First-principles data

With DFT-r2SCAN, we obtain for CaGe2 (P-3m1) a ⟨V_Bader⟩(Ca) of 14.8 Å^3 and a ⟨V_Bader⟩(Ge) of 28.1 Å^3.

With DFT-r2SCAN, we obtain for Mn16GeC4 (C2/m, monoclinic) a ⟨V_Bader⟩(Mn) of 11.6 Å^3, a ⟨V_Bader⟩(Ge) of 16.7 Å^3 and a ⟨V_Bader⟩(C) of 10.2 Å^3.

With r2SCAN+U+rVV10, we obtain for BiFe2I8 (Cm) a ⟨V_Bader⟩(Bi) of 24.8 Å^3, a ⟨V_Bader⟩(Fe) of 15.0 Å^3 and a ⟨V_Bader⟩(I) of 48.6 Å^3.

Calculations on Zn4Y (Cmcm, orthorhombic) with DFT-r2SCAN yield a ⟨V_Bader⟩(Y) of 16.7 Å^3 and a ⟨V_Bader⟩(Zn) of 17.9 Å^3.

With DFT-r2SCAN, we obtain for SnPdCoTi (F-43m, cubic) a ⟨V_Bader⟩(Ti) of 10.4 Å^3, a ⟨V_Bader⟩(Co) of 14.8 Å^3, a ⟨V_Bader⟩(Pd) of 18.7 Å^3 and a ⟨V_Bader⟩(Sn) of 18.1 Å^3.

With DFT-r2SCAN, we obtain for Th2N3H (P3m1) a ⟨V_Bader⟩(Th) of 19.1 Å^3, a ⟨V_Bader⟩(N) of 15.0 Å^3 and a ⟨V_Bader⟩(H) of 2.8 Å^3.

Calculations on Sc2InO (Cmcm) with DFT-r2SCAN yield a ⟨V_Bader⟩(Sc) of 11.8 Å^3, a ⟨V_Bader⟩(In) of 34.0 Å^3 and a ⟨V_Bader⟩(O) of 12.4 Å^3.

With r2SCAN+rVV10, we obtain for TlSb2Cl7 (P-1, triclinic) a ⟨V_Bader⟩(Tl) of 30.9 Å^3, a ⟨V_Bader⟩(Sb) of 20.5 Å^3 and a ⟨V_Bader⟩(Cl) of 30.7 Å^3.

With r2SCAN+rVV10, we obtain for Pb5K2Cl12 (C2/m, monoclinic) a ⟨V_Bader⟩(K) of 20.2 Å^3, a ⟨V_Bader⟩(Pb) of 26.3 Å^3 and a ⟨V_Bader⟩(Cl) of 31.6 Å^3.

Calculations on Ru5Zr4Mg (P4/mmm, tetragonal) with DFT-r2SCAN yield a ⟨V_Bader⟩(Mg) of 5.4 Å^3, a ⟨V_Bader⟩(Zr) of 12.9 Å^3 and a ⟨V_Bader⟩(Ru) of 22.4 Å^3.

Calculations on Bi3SnPt4Sr2 (P-4m2, tetragonal) with r2SCAN+rVV10 yield a ⟨V_Bader⟩(Sr) of 20.0 Å^3, a ⟨V_Bader⟩(Pt) of 27.1 Å^3, a ⟨V_Bader⟩(Sn) of 23.0 Å^3 and a ⟨V_Bader⟩(Bi) of 25.2 Å^3.

Calculations on RhNdH6 (R-3m, rhombohedral) with DFT-r2SCAN yield a ⟨V_Bader⟩(Nd) of 18.1 Å^3, a ⟨V_Bader⟩(Rh) of 16.6 Å^3 and a ⟨V_Bader⟩(H) of 6.0 Å^3.

Calculations on Mo4W5Nb (P4/mmm, tetragonal) with DFT-r2SCAN yield a ⟨V_Bader⟩(Nb) of 13.9 Å^3, a ⟨V_Bader⟩(W) of 17.1 Å^3 and a ⟨V_Bader⟩(Mo) of 15.1 Å^3.

With DFT-r2SCAN, we obtain for MgNa2GeS4 (I-4, tetragonal) a ⟨V_Bader⟩(Na) of 10.5 Å^3, a ⟨V_Bader⟩(Mg) of 6.4 Å^3, a ⟨V_Bader⟩(Ge) of 12.8 Å^3 and a ⟨V_Bader⟩(S) of 37.5 Å^3.

With r2SCAN+U, we obtain for PtMnCoO6 (P-31c, trigonal) a ⟨V_Bader⟩(Co) of 6.8 Å^3, a ⟨V_Bader⟩(Mn) of 7.1 Å^3, a ⟨V_Bader⟩(Pt) of 11.3 Å^3 and a ⟨V_Bader⟩(O) of 10.0 Å^3.

Calculations on SnCeTl2Te4 (P2/m, monoclinic) with r2SCAN+rVV10 yield a ⟨V_Bader⟩(Tl) of 31.6 Å^3, a ⟨V_Bader⟩(Ce) of 22.4 Å^3, a ⟨V_Bader⟩(Sn) of 24.8 Å^3 and a ⟨V_Bader⟩(Te) of 41.6 Å^3.

Calculations on ZnAg7 (Fm-3m, cubic) with DFT-r2SCAN yield a ⟨V_Bader⟩(Ag) of 17.3 Å^3 and a ⟨V_Bader⟩(Zn) of 14.3 Å^3.

With r2SCAN+rVV10, we obtain for GaAgSiSe4 (I-4, tetragonal) a ⟨V_Bader⟩(Ag) of 22.4 Å^3, a ⟨V_Bader⟩(Ga) of 14.6 Å^3, a ⟨V_Bader⟩(Si) of 8.7 Å^3 and a ⟨V_Bader⟩(Se) of 30.9 Å^3.

With DFT-r2SCAN, we obtain for ZnAuAg2Ca4 (R-3m, rhombohedral) a ⟨V_Bader⟩(Ca) of 14.8 Å^3, a ⟨V_Bader⟩(Ag) of 33.7 Å^3, a ⟨V_Bader⟩(Au) of 36.7 Å^3 and a ⟨V_Bader⟩(Zn) of 31.9 Å^3.

Calculations on Fe2CeCl8 (C2/m, monoclinic) with r2SCAN+U+rVV10 yield a ⟨V_Bader⟩(Ce) of 18.3 Å^3, a ⟨V_Bader⟩(Fe) of 12.7 Å^3 and a ⟨V_Bader⟩(Cl) of 31.7 Å^3.

With r2SCAN+rVV10, we obtain for Ag2CdBr2Cl2 (Pmn21) a ⟨V_Bader⟩(Ag) of 22.7 Å^3, a ⟨V_Bader⟩(Cd) of 19.9 Å^3, a ⟨V_Bader⟩(Br) of 34.3 Å^3 and a ⟨V_Bader⟩(Cl) of 29.7 Å^3.

Calculations on BiAu4Sb3 (Pm-3m, cubic) with DFT-r2SCAN yield a ⟨V_Bader⟩(Au) of 24.3 Å^3, a ⟨V_Bader⟩(Bi) of 23.4 Å^3 and a ⟨V_Bader⟩(Sb) of 23.2 Å^3.

Calculations on TaTiC2 (P4/mmm, tetragonal) with DFT-r2SCAN yield a ⟨V_Bader⟩(Ti) of 7.9 Å^3, a ⟨V_Bader⟩(Ta) of 10.5 Å^3 and a ⟨V_Bader⟩(C) of 12.1 Å^3.

Calculations on YBiRu2O7 (Imma) with DFT-r2SCAN yield a ⟨V_Bader⟩(Y) of 12.2 Å^3, a ⟨V_Bader⟩(Bi) of 16.3 Å^3, a ⟨V_Bader⟩(Ru) of 11.1 Å^3 and a ⟨V_Bader⟩(O) of 12.0 Å^3.